When C49 HfSi2 (Cmcm) (r2SCAN structure, axes c < a < b) is calculated with HSE06, the product ρλ of resistivity and mean free path (constant mean free path, along a) is 20.0 ×10⁻¹⁶ Ω m², the product ρλ of resistivity and mean free path (constant mean free path, along b) is 41.5 ×10⁻¹⁶ Ω m², the product ρλ of resistivity and mean free path (constant mean free path, along c) is 16.5 ×10⁻¹⁶ Ω m² and the product ρλ of resistivity and mean free path (constant mean free path, from the conductivity's mean over directions) is 22.3 ×10⁻¹⁶ Ω m².
When W replacing Pb (W$_\text{Pb}$) in rhombohedral lead zirconate titanate 50/50 (R3m) (substitutional 3a site bonded to 9 O, mean bond length at the site 2.77 Å, atoms exchanged with the pure elemental phases) is calculated with rev-vdW-DF2 with HSE06 band edges (remark: not checked against measurements), the formation energy with Fermi level in mid gap is 0.16 eV and the most stable charge with Fermi level in mid gap is 4 e.
We ran r2SCAN on an O atom (bonded to 5 Zn; 2.92 Å from the defect) at interstitial H (charge -1; as H on metal; nearest metals Zn at 1.6 Å, In at 2.1 Å, Zn at 2.6 Å, Zn at 3.2 Å and Zn at 3.2 Å) in amorphous oxide of In and Zn in the atomic ratio 1:5 (remark: not checked against measurements; a learned potential made the glass; usually not the lowest form at this charge; without the cell's charged background, about 0.2 eV higher per unit of positive charge; with the core hole its sign may differ) and found that its initial-state O 1s binding-energy shift (relative to its element's mean in the defect-free film) is 0.06 eV and its initial-state O 1s binding-energy shift (relative to the same atom without the defect) is -0.05 eV.
When slip by [0001] on (01-10) in CoSn (P6/mmm) (between atomic planes 1.51 Å apart) is calculated with r2SCAN (remark: not checked against measurements; an electronic state is unsure), the greatest restoring stress (relaxed only along the normal) is 15.71 GPa.
When a freestanding MgO thin film with (210) surfaces and 16 cation layers derived from the Fm-3m rocksalt structure (cell: 2×1, cell area: 39 Å², HF uptake: 2 per face per cell) is calculated with r2SCAN+rVV10 (remark: not checked against measurements), the change from the bulk in the spacing between cation layers 1 and 2 (counted from the surface, mean of both faces) is -23.1 %, the change from the bulk in the spacing between cation layers 2 and 3 (counted from the surface, mean of both faces) is 13.9 %, the change from the bulk in the spacing between cation layers 3 and 4 (counted from the surface, mean of both faces) is -1.3 %, the change from the bulk in the spacing between cation layers 4 and 5 (counted from the surface, mean of both faces) is -1.1 %, the change from the bulk in the spacing between cation layers 5 and 6 (counted from the surface, mean of both faces) is 0.0 % and the change from the bulk in the spacing between cation layers 6 and 7 (counted from the surface, mean of both faces) is 0.9 %.
When the gas-phase ion-pair formation e⁻ + AlMe(SH) → Al(SH)⁺ + CH3⁻ + e⁻ is calculated with PBE0-D3(BJ)//ωB97X-D3(BJ) (remark: not checked against measurements), the thermochemical threshold energy at 0 K is 10.33 eV.
When an O atom (bonded to 2 In and 1 Ga; 3.40 Å from the defect) at interstitial H (charge +1; as a hydroxyl; nearest metals Ga at 2.4 Å, Zn at 2.5 Å, In at 2.7 Å, Ga at 2.8 Å and In at 3.1 Å) in a-InGaZnO$_{4}$ is calculated with r2SCAN (remark: such values missed their lab check; a learned potential made the glass), the quadrupole coupling C_Q of ¹⁷O is 5.26 MHz and the field-gradient asymmetry η is 0.48.
We ran HSE06 (relaxed in HSE06) on N on O's site in amorphous In-Ga-Zn oxide (In:Ga:Zn = 1:2:1) (at an O site originally bonded to Ga at 1.88 Å, Zn at 2.03 Å, Zn at 2.12 Å, In at 2.32 Å, Fermi level at the conduction band minimum, against ½N2 and ½O2) (remark: a learned potential made the glass; not checked against measurements, and a related check on crystals missed; one site in one model) and found that its formation energy (charge +1) is 6.00 eV, its formation energy (charge 0) is 4.81 eV and its formation energy (charge -1) is 3.14 eV.
We ran PBE0-D3(BJ)/SMD//B3LYP-D4 on the attack of H$_{3}$PO$_{4}$(aq) that breaks the Si–N bond of Si(NHSiH$_{3}$)$_{2}$(NH$_{2}$)-NH$_{2}$ (a cluster representing silicon nitride) (microsolvated by 3 extra waters, 1 mol/L etchant, associative route) (remark: this method missed its lab check; ωB97M-V's Si-N barriers are far below those from measured etch rates) and found that its Gibbs energy barrier at 25 °C (largest rise from the reactants or any minimum reached first) is 27.7 kJ/mol and its log10 of the Eyring rate per bond in s⁻¹ (25 °C, 1 mol/L of etchant) is 7.9.
When the reaction Mo(PhEt)2 → Mo(PhEt)* + PhEt* (Mo(PhEt)2 = bis(ethylbenzene)molybdenum) at a full inhibitor layer of acetylacetone (enol) (bound by Hacac → C5H7O2* + ½ H2; 3.3 per nm²), less one molecule per cell, on bare molybdenum(110) (1.54 nm² supercell, gas pressure 10 Pa) is calculated with transition-state theory on optB88-vdW//r2SCAN+rVV10 (remark: not checked against measurements; a by-product's leaving isn't counted; a spectator ligand has slipped on or left its metal; from a constrained structure, not a true saddle; other bonds change too; the top may be a constrained point on the way into the layer; with estimated vibrations), the log10 of the net rate per site in s⁻¹, ignoring competing reactions (150 °C) is -24.3, the log10 of the net rate per site in s⁻¹, ignoring competing reactions (250 °C) is -20.1 and the log10 of the net rate per site in s⁻¹, ignoring competing reactions (350 °C) is -17.2.
We ran transition-state theory on PBEsol with r2SCAN+rVV10's prefactor on an isolated Mo adatom on Cu(111) under 1.5% biaxial tensile strain (remark: not checked against measurements; only a scale, as the barrier is under 3 kT) and found that its rate per path of hopping in the easiest direction (25 °C) is 5.5e+11 s⁻¹, its rate per path of hopping in the easiest direction (100 °C) is 6.4e+11 s⁻¹, its rate per path of hopping in the easiest direction (250 °C) is 7.8e+11 s⁻¹ and its rate per path of hopping in the easiest direction (400 °C) is 8.6e+11 s⁻¹.
We ran transition-state theory on optB88-vdW//r2SCAN+rVV10 on (1-ethyl-1,4-cyclohexadiene)(ethylbenzene)ruthenium adsorbed on a full inhibitor layer of aniline (bound by aniline → C6H6N* + ½ H2; 1.9 per nm²), less one molecule per cell, on bare ruthenium(0001) (1.57 nm² supercell, gas pressure 10 Pa) (remark: not checked against measurements; with estimated vibrations) and found that its log10 of the equilibrium fractional coverage by the intact molecule, ignoring reactions (250 °C) is 0.0.
We ran r2SCAN+rVV10//rev-vdW-DF2 on the reaction MoF5* + Si* → MoF4* + SiF* on Si-terminated hexagonal MoSi2(10-11) (remark: the same calculation in rev-vdW-DF2 missed its lab check; the surface itself rearranges; further bonds break past the saddle) and found that its activation barrier from the separately adsorbed reactants is 1.28 eV.
When the reaction SeOCl$_{2}$(g) + e⁻ → SeCl$_{2}$⁺(g) + O⁻(g) + e⁻ is calculated with r2SCAN-D4//ωB97X-D3(BJ) (remark: not checked against measurements), the thermochemical threshold energy at 0 K is 11.53 eV.
We ran HSE06 on an O vacancy (charge +1; the missing O was bonded to 1 In and 2 Ga; nearest metals Ga at 1.8 Å, Ga at 2.1 Å, In at 2.6 Å, Ga at 3.3 Å and Zn at 3.6 Å) in amorphous oxide with a metal composition of In:Ga:Zn = 3:2:1 (remark: not checked against measurements; a learned potential made the glass; it may ionize in a larger cell) and found that its energy relative to the mean of the two neighbouring charge states (positive if this form is never stable) is 1.00 eV.
When the transition state of the gas-phase protolysis MoO2Cl2 + (CH3)2NNH2 → MoO2(CH3N(CH3)NH)Cl + HCl (on the singlet potential energy surface) is calculated with ωB97X-D3(BJ), the H-Cl distance (forming bond) is 1.61 Å and the H-Cl Mayer bond order (forming bond) is 0.52.